Computed values

crystal	case	functional	remark	result
hydrogen-terminated 4H-SiC(0001) with a single Si–H bond on every outermost Si atom	F atom (in ClF, which has no bond to the surface; bonded to Cl) of reacted ClF3 (split into ClF (with no bond to the surface) and 2 × F (on Si)), coverage 1.02 per nm²	r2SCAN on r2SCAN+rVV10 geometries	other products may be lower; less sure, as electrons probably drifted into a level that the hole pulls down; a charge-transfer final state, so the main line may lie higher	F Bader charge (core-hole state, incl. hole charge) 0.10 e; adsorbate's uptake of Bader electrons in response to core ionisation (overstates the charge transfer) 0.52
F/AlN(0001) at θ = 0.75 F per surface Al	surface F atom (bonded to Al; 0.1 Å below the adsorbate-free surface's top heavy atom; F-Al 1.68 Å) beside intact adsorbed SiH4, coverage 1.00 per nm²	r2SCAN on r2SCAN+rVV10 geometries	the slab has an unscreened polarization field; a bond of the surface opens	Bader effective charge of fluorine in the ground state -0.86 e; F Bader charge (core-hole state, incl. hole charge) -0.02 e
bare GaAs(110)	F atom (bonded to W; one of 6 alike) of intact adsorbed WF6, coverage 0.74 per nm²	r2SCAN on r2SCAN+rVV10 geometries	-	Bader effective charge of fluorine in the ground state -0.69 e; range of initial-state F 1s core-level shifts among like atoms (max − min) 0.42 eV
bare (100)-oriented copper surface	F atom (bonded to 2 Cu of the surface; one of 2 alike) of reacted NF3 (split into FN (on Cu) and 2 × F (on Cu)), coverage 0.99 per nm²	r2SCAN on r2SCAN+rVV10 geometries	other products may be lower	Bader effective charge of fluorine in the ground state -0.69 e; F Bader charge (core-hole state, incl. hole charge) -0.04 e; adsorbate's uptake of Bader electrons in response to core ionisation (overstates the charge transfer) 0.40
monoclinic HfO2 with a fluorinated (001) face carrying bridging fluorine at an areal density of 7.6 nm⁻²	F atom (in F5Mo; bonded to Mo; F-Mo 1.85 Å) of reacted MoF6 (split into F5Mo (on Hf and O) and F (on Hf)), coverage 0.95 per nm²	r2SCAN on r2SCAN+rVV10 geometries	one of several forms of this termination; the surface is metastable, as it has a lower form; other products may be lower; less sure, as electrons probably drifted into a level that the hole pulls down	F Bader charge (core-hole state, incl. hole charge) 0.06 e; adsorbate's uptake of Bader electrons in response to core ionisation (overstates the charge transfer) 0.38
pristine (0001) facet of hexagonal-phase La2O3	F atom (bonded to C; one of 5 alike) of intact adsorbed hexafluoroacetylacetone (enol), coverage 0.83 per nm²	r2SCAN on r2SCAN+rVV10 geometries	a little less sure, as it converged slowly	F Bader charge (core-hole state, incl. hole charge) 0.06 e; adsorbate's uptake of Bader electrons in response to core ionisation (overstates the charge transfer) 0.12
hydroxylated m-ZrO2(-111) at a bridging OH coverage of 4.5 nm⁻²	F atom (in CF; bonded to C) of reacted CF2 (split into CHFO (with OH from the slab, on Zr) and F (on Zr)), coverage 0.75 per nm²	r2SCAN on r2SCAN+rVV10 geometries	other products may be lower; less sure, as electrons probably drifted into a level that the hole pulls down	F Bader charge (core-hole state, incl. hole charge) 0.04 e; adsorbate's uptake of Bader electrons in response to core ionisation (overstates the charge transfer) 0.43
fluorinated wurtzite ZnO(10-10) (F coverage 11.9 nm⁻²)	surface F atom (bonded to 3 Zn; 1.2 Å below the adsorbate-free surface's top heavy atom) beside reacted ClF3 (split into ClF2 (on O and Zn) and F (on Zn)), coverage 0.75 per nm²	r2SCAN on r2SCAN+rVV10 geometries	the surface is metastable, as it has a lower form; other products may be lower	Bader effective charge of fluorine in the ground state -0.76 e; F Bader charge (core-hole state, incl. hole charge) -0.04 e
C-type (bixbyite) In2O3(111) without adsorbates	F atom (in F5Mo; bonded to Mo, and to In of the surface; F-Mo 2.07 Å, F-surface In 2.17 Å) of reacted MoF6 (split into F5MoO (with O from the slab, on In) and F (on In)), coverage 0.56 per nm²	r2SCAN on r2SCAN+rVV10 geometries	other products may be lower	Bader effective charge of fluorine in the ground state -0.75 e; F Bader charge (core-hole state, incl. hole charge) -0.02 e; adsorbate's uptake of Bader electrons in response to core ionisation (overstates the charge transfer) 0.30